crystal  space group  theory  remark  ΔHf [eV per atom]
Pb2CdSnS4  Pmm2  SCAN  doubtful: it includes the strain energy of another functional's geometry  -0.56